Calculated properties

K₂Zn₆O₇ (P4₂/mnm) by MACE-MPA-0 (machine-learned potential) → heat of formation -1.5 eV atom⁻¹
MgZnCd2F8 (Immm) by PBE (remark: doubtful: it includes the strain energy of another functional's geometry) → heat of formation -2.5 eV atom⁻¹
C11b MoSi₂ by LDA (remark: doubtful: it includes the strain energy of another functional's geometry) → heat of formation -0.6 eV atom⁻¹ [experimental value: formation enthalpy = -131.8 kJ/mol (tetragonal, 298 K)]
InSbSeSTe, two-dimensional structure by LDA (remark: doubtful: it includes the strain energy of another functional's geometry) → heat of formation -0.3 eV atom⁻¹
HfSiC₂ (P3m1) by PET-OMAD-S+D3(BJ) (machine-learned potential) → heat of formation -0.1 eV atom⁻¹
HfZrCN (R3m) by SevenNet-0 (machine-learned potential) → heat of formation -1.4 eV atom⁻¹
ordered In₀.₂₅Ga₀.₇₅As₀.₇₅Sb₀.₂₅ (Cm) by MACE-MPA-0 (machine-learned potential) → heat of formation -0.2 eV atom⁻¹
monoclinic WP₂ by MACE-MPA-0 (machine-learned potential) → heat of formation -0.4 eV atom⁻¹